DFT results

Li16Ta2As8O (R-3) | WC (remark: doubtful: it includes the strain energy of another functional's geometry) | formation energy: -0.78 eV/atom
Ga9Ni3Pr (No. 155) | DFT (PBE) | formation energy: -0.43 eV/atom
Tl3Co (No. 136) | MS2 (remark: doubtful: it includes the strain energy of another functional's geometry) | formation energy: 0.22 eV/atom
SnSiO4 (No. 4) | DFT (PBE) | formation energy: -2.05 eV/atom
HfGe2TiO8 (No. 25) | SevenNet-l3i5 (machine-learned potential) (remark: doubtful: it relaxed to a cell whose proportions differ from the given one's by over 8%) | formation energy: -2.27 eV/atom
β-salt of tartar | MACE-MPA-0 (machine-learned potential) | formation energy: -1.93 eV/atom [experiment: K2CO3 (P21/c): formation enthalpy = -1145 kJ/mol (298 K)]
Ni2Cu3Al3 (P4mm) | BLYP (remark: doubtful: it includes the strain energy of another functional's geometry) | formation energy: -0.19 eV/atom
SrSc2SnO6 (R32) | r2SCAN meta-GGA | formation energy: -2.94 eV/atom